r²SCAN+U+rVV10 gives the (021) surface of Rb3Ti2Cl9 (space group Cmc21) (ending in Rb2Cl6 over Ti, from the bulk band edges) an electron affinity of 3.70 eV. DFT-r2SCAN gives TbIr2B2 (space group Fddd, orthorhombic) a formation energy of -0.85 eV/atom.